First-principles data

Crystal  System  Functional  Average N–Y bond length over 4 bonds to the defect N [Å]
C-type Y₂O₃  N–vacancy complex (N_O–V_O), charge state 0, C1 symmetry  HSE06 at r2SCAN's lattice  2.246